Computed values

Calculations on ScInS₃ (No. 36) (start: r²SCAN, carriers: holes) with G₀W₀@r2SCAN, with spin-orbit coupling where it matters, averaged at 300 K, over all directions yield a direction-averaged hole mass from G0W0 of 0.78 mₑ.
Calculations on the (01-18) HoRh₃Ge₇ surface (No. 167) with r2SCAN+rVV10 yield a work function Φ of 4.5 eV.